First-principles data

Crystal; Space group; Case; Method; Remark; Result; experimental value
zinc-blende indium phosphide; -; -; GW (G₀W₀@PBE); -; calculated direct band gap 1.206 eV; band gap 1.34 eV (zinc blende, 300 K)
GeSi₇; R3m, no. 160; +1.5% uniaxial strain along [0001]; GFN1-xTB (tight binding); doubtful: the gap is so narrow that the bands may be inverted; electron effective mass m* 0.31 m₀; -
ZrTiSi2; Pmmn; at 8 GPa; GGA-PBEsol; -; average volume per atom 15 Å³/atom; -
B4N3As; Pmm2; -; HSE; -; calculated electronic band gap 1.2 eV; -
Pb3ZrF10; Pmmm; -; LDA; doubtful: it includes the strain energy of another functional's geometry; formation energy from the elements -2.9 eV atom⁻¹; -
LiAgTaNbO₆; R3, no. 146; +2% uniaxial strain along [1-100]; GGA-PBEsol; -; calculated direct band gap 2.064 eV; -
Ga₂AlN₃; P3m1, no. 156; at 8 GPa; GGA-PBEsol; -; "a-axis lattice constant 3.119 Å; lattice parameter c 15.17 Å; ρ_calc 5.418 g cm⁻³; mean distance to the closest neighbouring atom 1.896 Å; shortest Al–X distance (X in the first shell) 1.873 Å; distance from aluminum to the furthest atom in its first coordination sphere 1.890 Å"; -
lead metaniobate; R3, no. 146; +1% biaxial strain in the (0001) plane, other dimensions held; r²SCAN; doubtful; electron effective mass m* 5.78 m₀; -
CaIn2Sn; P4/mmm; -; PET-OMAD-S (machine-learned potential); -; lowest Γ-point phonon frequency excluding acoustic modes (imaginary reported as negative) 68.57 1/cm; -
cubic perovskite BaGeO3; Pm-3m; started as Pm-3m; TASK; -; calculated electronic band gap 0.3 eV; -
SnPbSeTe; P4/mmm, no. 123; -1.5% uniaxial strain along [001]; GGA-PBE; -; average volume per atom 31 Å³/atom; -
In₆WO₁₂; R-3, no. 148; +1.5% biaxial strain in the (0001) plane; LDA; -; calculated electronic band gap 2.0 eV; -
YTaAg₂Cu₈; R3m, no. 160; -; GGA-PBE; -; formation energy from the elements -0.1 eV atom⁻¹; -
SnGe₅N₈; Pm, no. 6; -3.6% biaxial strain in the (001) plane, other dimensions held; LAK; -; calculated electronic band gap 2.8 eV; -
wurtzite silicon carbide; -; -0.5% uniaxial strain along [0001]; Tersoff (force field); -; lowest Γ-point phonon frequency excluding acoustic modes (imaginary reported as negative) 342.9 1/cm; -
LuNi2B2C; I4/mmm; -0.75% uniaxial strain along [110]; rev-vdW-DF2; -; density of states N(E) averaged over approximately E_F ± 0.2 eV 0.485 states/eV per atom; -
MgSnO₂; P4mm, no. 99; -; vdW-DF-cx; -; average volume per atom 17 Å³/atom; -
Pb₄Hg₄S₇Se; Cm, no. 8; -; GGA-PBE; doubtful; electron effective mass m* 0.35 m₀; -
MgCdTe₂; P3m1, no. 156; +0.75% biaxial strain in the (0001) plane; GGA-PBEsol; doubtful; static ε_r 10; -
Al₂B₄N₅P; Cm, no. 8; -; rVV10; -; density of states N(E) averaged over approximately E_F ± 0.4 eV 0.093 states/eV per atom; -
In2B2P3As; Pm; -; PET-OMat-S (machine-learned potential); -; "Voigt–Reuss–Hill shear modulus 26.90 GPa; polycrystalline Young's modulus (Hill) 70.69 GPa; ν_H 0.314; empirically estimated Vickers hardness 4.063 GPa; polycrystalline longitudinal sound velocity 4.603 km s⁻¹; speed of sound (shear waves, polycrystal) 2.398 km s⁻¹"; -
Sb₂Se₂Te; -; 2D sheet, +1.5% biaxial strain in its plane; HSE; doubtful; electron affinity χ 5.1 eV; -
Au₃TaS₂Te₂; Cmm2, no. 35; -1.6% biaxial strain in the (010) plane; LDA; -; "hole effective mass (harmonic mean over directions) 0.262 m₀; strain-induced change in total energy 4.073 meV per atom; mean in-plane stress (negative in compression) -1.552 GPa"; -
NbMoSe2S2; P-6m2; -; PET-MAD-S 1.6 (machine-learned potential); doubtful: it includes the strain energy of another functional's geometry; formation energy from the elements -0.9 eV atom⁻¹; -
cupric oxide; P4₂/mmc, no. 131; +1% uniaxial strain along [100]; GGA-PBE; -; "lattice parameter c 5.146 Å; ρ_calc 5.844 g cm⁻³; mean distance to the closest neighbouring atom 1.960 Å; shortest O–X distance (X in the first shell) 1.958 Å; distance from oxygen to the furthest atom in its first coordination sphere 1.967 Å; ⟨ε_⊥⟩ -0.246 %"; unstrained CuO (tenorite, C2/c): density 6.5 g/cm³
NbSi; Cmmm, no. 65; -; TPSS; -; average volume per atom 16 Å³/atom; -
GaBP₂; R3m, no. 160; -; PBE+D4; without LO-TO splitting; highest optical phonon frequency at Γ 733 1/cm; -
K₄ZnSb₂; C222₁, no. 20; -; GGA-PBEsol; -; average volume per atom 38 Å³/atom; -
WMo2N3; C2/m; +1% biaxial strain in the (001) plane; GGA-PBEsol; -; average volume per atom 10 Å³/atom; -
alpha-quartz silica; P3₂21, no. 154; +2% biaxial strain in the (0001) plane; PET-OMAD-S (machine-learned potential); -; lowest Γ-point phonon frequency excluding acoustic modes (imaginary reported as negative) 112.2 1/cm; -
NaLiLa2Ti4O12; P1; -; WC; doubtful: it includes the strain energy of another functional's geometry; formation energy from the elements -3.1 eV atom⁻¹; -
VFeN₂; P-4m2, no. 115; -1% uniaxial strain along [100]; MACE-MPA-0 (machine-learned potential); -; average volume per atom 10 Å³/atom; -